Computed values

gaseous PH2(NHMe)⁺ (doublet, cation of: (methylamino)phosphine) was studied in ωB97X-D3(BJ), where its central atom–ligand distance d(P–H) equals 1.407 Å, its interatomic distance d(P-N) equals 1.643 Å, its ∠H–P–H equals 107 ° and its θ(H–P–N) equals 105 °.
The open step along [11-2] on the (111) surface of CoSi2 (fluorite structure, unreconstructed, terrace ending in a whole Si-Co-Si layer, one layer high, from the vicinal (153) surface with terraces 5.6 Å wide, third lowest-energy edge termination in PBEsol at midway chemical potentials, whose least coordinated atom is Co with 4 neighbours, with 1 fewer Si atom per period than the crystal and its terraces would have) was studied in RPBE on rescaled PBEsol geometries (remark: such dipoles came out smaller than the few measured ones), where its electric dipole moment of one repeat length of step (positive for work function change ΔΦ < 0) equals 0.781 D.
Within r2SCAN, an O atom (bonded to 2 In, 1 Ga and 1 Zn; 3.26 Å from the defect) at interstitial H (charge +1; as a hydroxyl; nearest metals In at 2.7 Å, Ga at 2.7 Å, In at 2.7 Å, In at 2.8 Å and In at 2.9 Å) in amorphous indium gallium zinc oxide with an atomic ratio of In:Ga:Zn = 4:1:1 (remark: such values missed their lab check; a learned potential made the glass) is found to have a ¹⁷O quadrupolar coupling constant C_Q of 1.82 MHz and an EFG asymmetry parameter η of 0.66.
Within r2SCAN with HSE06 band edges, interstitial Ag in low quartz (SiO2) (at the chemical-potential limit giving the lowest formation energy, Δμ(Ag) = 0 eV (elemental reference)) (remark: a lower state may be missing; an unsure finite-size correction; not checked against measurements) is found to have an E_form at the VBM (q = +2) of -1.77 eV.
(cyclopentadienyl)tris(dimethylamido)hafnium adsorbed on a full inhibitor layer of hexanethiol (bound by HexSH + OH* → C6H13S* + H2O; 4.2 per nm²) on amorphous HfO2 with 6.7 OH/nm² (10 Pa gas pressure, 1.19 nm² cell) was studied in transition-state theory on HSE06-D3(BJ)//r2SCAN+rVV10 (remark: not checked against measurements; one patch of a glass that a learned potential made; with estimated vibrations), where its base-10 logarithm of the equilibrium fractional coverage of the intact adsorbate at 250 °C, without reactions equals -9.3.
Within HSE06, O on Cl's site in free-standing monolayer ZrNCl (β) (remark: not checked against measurements) is found to have a formation energy when neutral (from O2 gas and Cl2 gas) of 1.27 eV.
InP (space group F-43m) (uniaxial tension along [100] superimposed on a constant hydrostatic pressure of 8 GPa, other stress components relaxed, stress and strain relative to the hydrostatic state) was studied in r2SCAN, where its transverse strain perpendicular to the loading direction and to [010] at 15% tensile strain equals -5.2 % and its transverse strain perpendicular to the loading direction and to [010] at 17.5% tensile strain equals -5.9 %.
the aqueous cleavage of the B-O bond of B(OH)2-OSi(OH)3 (a cluster model of borosilicate glass) by HF2⁻ with NH4⁺ (3 further explicit waters, etchant at 1 mol/L, its parts already together, associative path) was studied in PBE0-D3(BJ)/SMD//B3LYP-D4 (remark: this method missed its lab check), where its free energy of the product complex with respect to the isolated reactants at 25 °C equals -13.5 kJ/mol.
thermal ALD of Mo on Mo(110) from MoCl4, then Zn(C2H5)2 (doses: 10 Pa for 2 s then 100 Pa for 10 s, with 5 s purges) was studied in a mean-field microkinetic model on RPBE//rev-vdW-DF2 (worse than guessing on published processes) (remark: this model missed its lab check; no growth of Mo, with solid C favoured; that may be false, as this functional puts deposition too far uphill), where its net GPC (Mo, 400 °C) equals 0.00 atoms/nm².
cleavage of the TaF3Cl–F bond in gas-phase TaF4Cl was studied in ωB97M-V//ωB97X-D3(BJ) (remark: not checked against measurements), where its bond cleavage energy at 0 K equals 5.84 eV.
the gas-phase dissociation ZnMe2(OMe2) → ZnMe(OMe2) + CH3 was studied in ωB97M-V//ωB97X-D3(BJ) (remark: not checked against measurements), where its bond cleavage energy at 0 K equals 3.25 eV.
Within ωB97M-V//r2SCAN+rVV10 with a CCSD(T) cluster correction, the reaction N-H* + SiMe(NMe2)3 → N-SiMe(NMe2)2* + HNMe2 (first ligand exchange) on β-Si3N4(0001) bearing 6.0 NH2 groups and 6.0 NH groups per nm² (1.50 nm² surface cell) (remark: r2SCAN+rVV10 missed its lab check on barriers) is found to have a surface reaction barrier from the adsorbed reactant, E_act of 2.08 eV, a ΔE‡ measured from the infinitely separated reactants of 1.38 eV, a reverse barrier height with respect to the products in their adsorbed state of 2.21 eV and an overall barrier height, largest energy difference between any state and a later, higher one, counting desorption of 2.08 eV.
Within ωB97M-V//ωB97X-D3(BJ), the gas-phase dissociative electron attachment e⁻ + WO2Me2 → WO2Me⁻ + CH3 (remark: not checked against measurements) is found to have a thermochemical threshold at 0 K of 1.56 eV.
missing O atom near the interface of amorphous ZrO2 with amorphous Al2O3 (0.1 Å into the amorphous Al2O3 from interface 1, total charge +1, reaction: H in the O vacancy → the vacancy + H on a nearby anion) was studied in HISS + transition-state theory with a kT/h prefactor (remark: one path at one site in one model; an end point may not be fully relaxed; the reactants have a lower arrangement; not checked against measurements), where its log₁₀ of the forward reaction rate (s⁻¹) including zero-point energy at 125 °C equals -15.8 and its log₁₀ of the forward reaction rate (s⁻¹) including zero-point energy at 400 °C equals -3.8.
Within r2SCAN+rVV10, rutile TiO2 ((100) film strained 50% of the way to the lattice of SnO2, space group Pnn2, the ideal rutile cell's axes) (remark: not checked against measurements) is found to have an a of 4.453 Å, a lattice constant b of 4.665 Å, a cell length c of 3.076 Å and a V/Z of 31.95 Å³.
Within r2SCAN+rVV10, gadolinium-doped wurtzite AlN (33.3% of cation sites) (fully relaxed, single Al32Gd16N48 SQS) is found to have a cell volume normalised by the number of cation sites of 25.44 Å³, a lattice constant ratio (c/a) of 1.563 and a ⟨u⟩ of 0.3894.
A Ta-on-Ga substitution in zincblende GaAs (defect conc. 1E20/cm³, zero charge, 2 unpaired e⁻) was studied in r2SCAN + T-matrix and Boltzmann transport (remark: this method missed its lab check; leaves out scattering by the defect's spin or reorientation), where its 300 K lattice thermal conductivity with phonon MFPs boundary-limited to 20 nm equals 5.85 W/m-K, its 300 K lattice thermal conductivity with phonon MFPs boundary-limited to 100 nm equals 11.4 W/m-K and its 300 K lattice thermal conductivity with phonon MFPs boundary-limited to 1000 nm equals 18.8 W/m-K.
An O atom (bonded to 1 In, 1 Ga and 1 Zn; 3.34 Å from the defect) at an O vacancy (charge +2; the missing O was bonded to 1 In, 1 Ga and 2 Zn; nearest metals In at 2.2 Å, Ga at 2.4 Å, Zn at 2.4 Å, Zn at 2.5 Å and In at 3.6 Å) in a-InGaZnO4 cooled at a rate of 270 × 10¹² K/s was studied in r2SCAN (remark: such values missed their lab check; a learned potential made the glass), where its ¹⁷O quadrupolar coupling constant C_Q equals 5.39 MHz and its EFG asymmetry parameter η equals 0.37.
the Langmuir–Hinshelwood step RuCl4* + AlH3* → AlH3Cl* + RuCl3* on Ru(0001) was studied in harmonic transition-state theory on r2SCAN+rVV10//rev-vdW-DF2 (remark: the same calculation in rev-vdW-DF2 missed its lab check on barriers; the saddle is only one stage's, and another may be higher; DFT didn't follow the whole path), where its base-10 logarithm of the per-site forward rate constant in s⁻¹ at 200 °C and unit coverages equals 7.9, its base-10 logarithm of the per-site forward rate constant in s⁻¹ at 300 °C and unit coverages equals 8.7, its base-10 logarithm of the per-site forward rate constant in s⁻¹ at 400 °C and unit coverages equals 9.3 and its 300 °C reverse rate constant per site at unit coverages, log10(k/s⁻¹) equals 4.2.
Within CCSD(T)//ωB97X-D3(BJ), electron ionization of gaseous TiO(OH)2 with neutral loss of TiO(OH) to leave OH⁺ and 2 free electrons (remark: not checked against measurements; some of this molecule's thresholds have a large triples correction) is found to have a thermochemical threshold at 0 K of 18.45 eV.
Within r2SCAN, TiN (space group Fm-3m) (in biaxial tension in (111), equal strains in the plane, free along its normal) (remark: past the first instability in r2SCAN) is found to have a separation of the titanium–nitrogen neighbours most extended by the load when biaxially strained by 20% of 2.310 Å.
Within r2SCAN+rVV10, the reaction Ta(NMe2)5 → C10H29N5Ta* + H* (by C-H scission; Ta(NMe2)5 = pentakis(dimethylamido)tantalum) at a full inhibitor layer of acetylacetone (enol) (bound by Hacac → C5H7O2* + ½ H2; 2.7 per nm²) on Cu(111) (clean surface) (1.48 nm² supercell) (remark: an unconfirmed saddle; the inhibitors move aside, over an unknown barrier) is found to have a Bader charge of the reacting C atom at the transition state of 0.58 e and a Bader charge of the reacting H atom at the transition state of -0.25 e.
the gas-phase reaction Ga(nBu)Cl2 → GaCl2 + nBu was studied in ωB97M-V//PBE0-D3(BJ) (remark: not checked against measurements), where its enthalpy of bond dissociation at 298 K equals 304.1 kJ/mol, its Gibbs free energy of reaction at 298 K and 1 bar equals 246 kJ/mol, its Gibbs free energy of reaction at 500 K and 1 bar equals 204 kJ/mol and its Gibbs free energy of reaction at 700 K and 1 bar equals 163 kJ/mol.
An O atom (of a hydroxyl; neighbours In at 2.10 Å (which has 4 O), In at 2.29 Å (6 O), In at 2.38 Å (6 O); H at 1.002 Å; 1.0 Å from the defect) at interstitial H (charge +1; as a hydroxyl; nearest metals In at 2.5 Å, In at 2.7 Å, In at 2.8 Å, In at 2.8 Å and In at 2.9 Å) in amorphous In-Zn oxide (In:Zn = 5:1) was studied in r2SCAN ΔSCF (remark: a learned potential made the glass; without the cell's charged background, about 0.2 eV higher per unit of positive charge), where its O 1s core-level binding energy shift relative to the O average in the defect-free film equals 1.56 eV.